First-principles data

Compound  Symmetry  Method  Remark  Result
ZrNb6Sn6  P6/mmm  r2SCAN meta-GGA  -  mean Bader charge (Zr) 1.38 e; mean Bader charge (Nb) 0.51 e; mean Bader charge (Sn) -0.74 e
TiZr3Sc3N8  R-3m  r2SCAN meta-GGA  metallic, and in good metals electrons carry most of the heat  bulk over shear modulus 1.36; longitudinal sound speed 9.10 km/s; transverse sound speed 5.55 km/s; mean sound speed 6.13 km/s; Debye temperature 796 K; minimum lattice thermal conductivity 2.1 W/(m K)
Ti2ZnLa2O8  P-4m2  r2SCAN meta-GGA  -  electrons per atom (filled shells, Ti 3d) 2.0; band centre from the valence band top (filled shells, Ti 3d) -3.40 eV; electrons per atom (filled shells, O 2p) 4.9; band centre from the valence band top (filled shells, O 2p) -2.22 eV
FeTlBr3  Pnma  r2SCAN+U+rVV10  -  bulk over shear modulus 2.16; longitudinal sound speed 2.76 km/s; transverse sound speed 1.47 km/s; mean sound speed 1.65 km/s; Debye temperature 162 K; minimum lattice thermal conductivity 0.35 W/(m K)
Mo2N  P6_3/mmc  r2SCAN meta-GGA  -  nearest neighbours (Mo–N) 2.16 Å
GaIrTiMg  F-43m  r2SCAN meta-GGA  -  volume 15.2 Å³/atom
Ga3TlI8  C2/m  r2SCAN+rVV10  -  energy of formation -0.51 eV/atom
ZrRu2Ge  Fm-3m  r2SCAN meta-GGA  -  mean Bader charge (Ru) -0.79 e; mean Bader charge (Zr) 1.59 e; mean Bader charge (Ge) -0.02 e
LiTiCl4  P2/m  r2SCAN+U+rVV10  -  mean electron mass 14.00 m_e
MoCrSiO6  P4_2nm  r2SCAN+U  -  energy above hull 70 meV/atom; density 5.26 g/cm³
RbScSe2O7  R-3m  r2SCAN shifted to the HSE06 gap  -  refractive index at long wavelengths 1.71; electronic permittivity 2.92; refractive index at 589 nm 1.73; birefringence at long wavelengths 0.082; birefringence at 589 nm 0.089; Abbe number 43
Al2Mg4La3  C2/m  r2SCAN meta-GGA  -  electrons per atom (filled shells, La 5d) 2.6; band centre from the Fermi level (filled shells, La 5d) -1.27 eV; electrons per atom (filled shells, La 4f) 0.1; band centre from the Fermi level (filled shells, La 4f) -0.83 eV; electrons per atom (filled shells, Al 3p) 2.8; band centre from the Fermi level (filled shells, Al 3p) -1.58 eV
C10S2Cl6  Pc  r2SCAN + spin-orbit coupling  -  valence spin splitting 1 meV; conduction spin splitting 0.00 meV
Mo2W2Nb3  P-1  r2SCAN meta-GGA  -  absorption of a small sphere in water (400 to 700 nm) 11 μm²/μm³; absorption of a small sphere in water (700 to 1350 nm) 3.8 μm²/μm³
Cu3SiSeS3  Cm  r2SCAN meta-GGA  -  energy of formation -0.49 eV/atom
Mg6PdCu2  Immm  r2SCAN meta-GGA  -  electrons per atom (filled shells, Pd 4d) 9.7; band centre from the Fermi level (filled shells, Pd 4d) -3.10 eV; electrons per atom (filled shells, Cu 3d) 9.9; band centre from the Fermi level (filled shells, Cu 3d) -3.34 eV